First-principles data

| Crystal | Symmetry | Functional | Calculated band gap [eV] |
|---|---|---|---|
| InAl₃As₄ | #25 | HSE06 | 2.02 |